DFT results

According to B2GP-PLYP-D3(BJ)//ωB97X-D3(BJ), the gas-phase reaction e + NI₃ → NI₂ + I⁺ + 2e (remark: not checked against measurements) has a thermochemical threshold Eth(0 K) of 11.34 eV.

At the PBE0-D3(BJ)//ωB97X-D3(BJ) level, the reaction CuCl(C₂H₄)(g) + e⁻ → Cu(C₂H₄)⁻(g, weakly bound fragment complex) + Cl(g) (remark: not checked against measurements) shows a thermochemical threshold Eth(0 K) of 4.11 eV.

According to B2GP-PLYP-D3(BJ)//ωB97X-D3(BJ), gas-phase I⁺ formation via e⁻ + SI → S + I⁺ + 2e⁻ (remark: not checked against measurements) has a thermochemical threshold Eth(0 K) of 12.37 eV.

According to PBE0-D3(BJ)//ωB97X-D3(BJ), electron-impact ion-pair formation from gas-phase Ni(CO)₂(OH₂) producing Ni(CO)₂⁻ and H₂O⁺ (remark: not checked against measurements; the double hybrid and the other functionals disagree) has a thermochemical threshold Eth(0 K) of 12.23 eV.